First-principles data

With rev-vdW-DF2//r2SCAN+rVV10, we obtain for the ligand transfer F* + AlCl(CH3)2 → Cl* + AlF(CH3)2, which hands Cl to a top Y atom (originally bonded to 8 F) on YF3 surface with (010) orientation (1.66 nm² surface cell) (remark: r2SCAN+rVV10 missed its lab check on barriers; a higher saddle may lie on the way; a lower path may exist) an intrinsic activation energy (relative to the adsorbed reactant) of 0.33 eV, an apparent activation barrier relative to the separated reactants of -0.96 eV, a backward barrier from the adsorbed product state of 0.73 eV and a max_(i<j) (Ej − Ei) along the reaction path, including desorption of 1.62 eV.